DFT results

When monoclinic intermetallic La2LuY3Bi6 in C2/m is calculated with r2SCAN meta-GGA, the density of states N(E) averaged over approximately E_F ± 0.4 eV is 0.124 states/eV per atom, the largest normal-mode wavenumber at the simulation cell's Brillouin-zone center is 160.2 1/cm and the LaYBi2–LuYBi2 mixing energy (R-3m endmembers as reference) is 11.09 meV/atom.

When SrLuCo4Ge4 in Cmmm is calculated with HSEsol, the density of states N(E) averaged over approximately E_F ± 0.4 eV is 0.261 states/eV per atom, the shear modulus (VRH average) is 88.51 GPa, the E_Hill is 216.7 GPa, the largest normal-mode wavenumber at the simulation cell's Brillouin-zone center is 322.2 1/cm, the LuCo2Ge2–SrCo2Ge2 mixing energy (I4/mmm endmembers as reference) is 26.97 meV/atom and the Poisson's ratio (Voigt–Reuss–Hill average) is 0.224.

We ran DFT (PBEsol) on rhombohedral AlB6N4P3 in R3m (+1.5% biaxial strain in the (0001) plane) and found that its density of states N(E) averaged over approximately E_F ± 0.4 eV is 0.035 states/eV per atom, its strain energy per atom is 5.525 meV/atom and its average in-plane stress (tensile positive) is 6.627 GPa.

We ran HSE12 on TaNb2C3 in P-62c and found that its density of states N(E) averaged over approximately E_F ± 0.4 eV is 0.300 states/eV per atom and its largest normal-mode wavenumber at the simulation cell's Brillouin-zone center is 841.4 1/cm.

When tetragonal Ir2CoNiCu2Al6 in I4mm is calculated with AM05, the density of states N(E) averaged over approximately E_F ± 0.4 eV is 0.288 states/eV per atom and the IrCoCuAl3–IrNiCuAl3 mixing energy (P4mm endmembers as reference) is 0.598 meV/atom.

When CaMg5Ge2O2 in Imm2 is calculated with TPSS, the density of states N(E) averaged over approximately E_F ± 0.4 eV is 0.094 states/eV per atom.

When monoclinic Nb2CrCN2 in Pm is calculated with HISS, the density of states N(E) averaged over approximately E_F ± 0.4 eV is 0.199 states/eV per atom.

We ran HSE06 hybrid DFT on Co3InC in Pm-3m (remark: doubtful: the cells may be in different spin or electronic states, so their differences needn't come from the stated change) and found that its density of states N(E) averaged over approximately E_F ± 0.4 eV is 0.355 states/eV per atom and its largest normal-mode wavenumber at the simulation cell's Brillouin-zone center is 709.0 1/cm.

When tetragonal intermetallic AuAl in P4/nmm is calculated with HSEsol, the density of states N(E) averaged over approximately E_F ± 0.4 eV is 0.245 states/eV per atom.

We ran HSE06 hybrid DFT on monoclinic Ga4AlInN4SbP in Cm and found that its density of states N(E) averaged over approximately E_F ± 0.4 eV is 0.165 states/eV per atom and its largest normal-mode wavenumber at the simulation cell's Brillouin-zone center is 661.1 1/cm.

When tetragonal titanium niobium vanadium silicide (Ti4NbVSi4) in P4/m is calculated with rMS-RPBEl, the density of states N(E) averaged over approximately E_F ± 0.4 eV is 0.559 states/eV per atom.

When rhombohedral intermetallic Pd3CuAu2In6 in R-3 is calculated with DFT (PBEsol), the density of states N(E) averaged over approximately E_F ± 0.4 eV is 0.406 states/eV per atom, the largest normal-mode wavenumber at the simulation cell's Brillouin-zone center is 208.6 1/cm and the PdAuIn2–PdCuIn2 mixing energy (P-3m1 endmembers as reference) is 8.164 meV/atom.

When trigonal HfZr3Se6Te2 in P3m1 (-0.75% biaxial strain in the (0001) plane) is calculated with HSEsol, the density of states N(E) averaged over approximately E_F ± 0.4 eV is 0.144 states/eV per atom.

We ran rMS-RPBEl on Y2IrAuC in P4/mmm and found that its density of states N(E) averaged over approximately E_F ± 0.4 eV is 0.339 states/eV per atom.

When monoclinic intermetallic NiCu5 in C2/m is calculated with r2SCAN meta-GGA, the density of states N(E) averaged over approximately E_F ± 0.4 eV is 0.429 states/eV per atom.

When monoclinic Rh4As4Te3S in Cm is calculated with r2SCAN+D3(BJ)-ATM, the density of states N(E) averaged over approximately E_F ± 0.4 eV is 0.117 states/eV per atom.

When monoclinic intermetallic Ti4MoWAl6 in C2/m (-0.8% uniaxial strain along [010]) is calculated with SCAN+rVV10, the density of states N(E) averaged over approximately E_F ± 0.4 eV is 0.597 states/eV per atom.

When cubic nickel palladium silicide (NiPd3Si8) in Pm-3m is calculated with r2SCAN meta-GGA (remark: doubtful), the density of states N(E) averaged over approximately E_F ± 0.4 eV is 0.291 states/eV per atom and the NiSi2–PdSi2 mixing energy (Fm-3m endmembers as reference) is 10.12 meV/atom.

We ran r2SCAN+SOC on orthorhombic intermetallic AlAg in Pmmn and found that its density of states N(E) averaged over approximately E_F ± 0.4 eV is 0.234 states/eV per atom.

We ran SG4 on triclinic intermetallic Pd6CuAg2Zn3 in P-1 and found that its density of states N(E) averaged over approximately E_F ± 0.4 eV is 0.456 states/eV per atom and its Pd2CuZn–Pd2AgZn mixing energy (C2/m endmembers as reference) is 5.529 meV/atom.

When tetragonal intermetallic ZrAg5 in P4/mmm is calculated with HSE06 hybrid DFT, the density of states N(E) averaged over approximately E_F ± 0.4 eV is 0.459 states/eV per atom.

When orthorhombic zirconium molybdenum telluride (ZrMoTe4) in Pmmn is calculated with DFT-LDA, the density of states N(E) averaged over approximately E_F ± 0.4 eV is 0.752 states/eV per atom.

We ran r2SCAN+D3(BJ) on Hf4ZrS9Te in P3m1 and found that its density of states N(E) averaged over approximately E_F ± 0.4 eV is 0.178 states/eV per atom.

When tetragonal lead nickel tin oxide (PbNi2Sn2O7) in I4/mmm (on the lattice of BaNi2Sn2O7) is calculated with DFT (PBEsol), the density of states N(E) averaged over approximately E_F ± 0.4 eV is 0.164 states/eV per atom, the DOS spin polarization near E_F is -16.33 % and the largest atomic spin magnetic moment is 1.494 μ_B.

We ran HSE06 hybrid DFT on LaNi4Ge in Cmmm and found that its density of states N(E) averaged over approximately E_F ± 0.4 eV is 0.422 states/eV per atom.

When triclinic Sb2AsP9 in P1 is calculated with rev-vdW-DF2, the density of states N(E) averaged over approximately E_F ± 0.4 eV is 0.202 states/eV per atom.

When orthorhombic W3TiSe4Te4 in Pmm2 is calculated with HSEsol, the density of states N(E) averaged over approximately E_F ± 0.4 eV is 0.234 states/eV per atom.

We ran optB88-vdW on monoclinic hafnium molybdenum tin sulfide (HfMoSn2S8) in C2/m (-0.75% biaxial strain in the (010) plane) and found that its density of states N(E) averaged over approximately E_F ± 0.4 eV is 0.462 states/eV per atom, its strain energy per atom is 0.659 meV/atom and its average in-plane stress (tensile positive) is -0.605 GPa.

We ran HSE06 hybrid DFT on V2Ag5Au3 in Amm2 (remark: doubtful: the cells may be in different spin or electronic states, so their differences needn't come from the stated change) and found that its density of states N(E) averaged over approximately E_F ± 0.4 eV is 0.262 states/eV per atom.

When orthorhombic intermetallic Co4GaSn3 in Pmmm is calculated with AM05, the density of states N(E) averaged over approximately E_F ± 0.4 eV is 0.690 states/eV per atom, the DOS spin polarization near E_F is -33.65 % and the largest atomic spin magnetic moment is 0.719 μ_B.

When Fe5CoTe6 in R-3 is calculated with r2SCAN meta-GGA (remark: doubtful: the run may have ended in a false, metastable or unconverged electronic or spin state), the density of states N(E) averaged over approximately E_F ± 0.4 eV is 0.856 states/eV per atom, the DOS spin polarization near E_F is -44.30 % and the largest normal-mode wavenumber at the simulation cell's Brillouin-zone center is 183.1 1/cm.

When orthorhombic calcium zinc germanide (CaZnGe) in Cmcm is calculated with HSE06 hybrid DFT, the density of states N(E) averaged over approximately E_F ± 0.4 eV is 0.169 states/eV per atom.